Calculations on a 2D sheet of PtSSe in Cm (2L) with DFT-r2SCAN (remark: doubtful) yield an electron affinity (EA) of 4.44 eV.
Calculations on a neutral vacant gallium site (VGa) (site 5 of 6) in In₂Ga₆AsSb₇ in Cm (48-site supercell) with r2SCAN0 (remark: doubtful) yield a net spin magnetization integrated over the cell of 0.000 μ_B and a largest local magnetic moment (spin contribution) of 0.266 μ_B.
Calculations on a neutral H vacancy (10-fold site) in La2PoH4 in R-3m (49-atom cell) with DFT-r2SCAN yield a net spin magnetization integrated over the cell of 1 μ_B and a largest local magnetic moment (spin contribution) of 0.058 μ_B.
With PET-MAD-S 1.6 (machine-learned potential), we obtain for Y₃Pd₃ZnCd₂ in Amm2 a modulus of rigidity (Hill average) of 27.50 GPa, a Young's modulus E in the Hill approximation of 73.91 GPa, a Γ-point frequency of the computational cell's topmost phonon branch of 172.6 cm^-1, a mixing energy relative to YPdZn and YPdCd in the P-62m structure of 0.016 meV atom⁻¹, a Voigt-Reuss-Hill Poisson ratio ν_VRH of 0.344 and a longitudinal sound velocity vl (polycrystalline) of 3.869 km s⁻¹.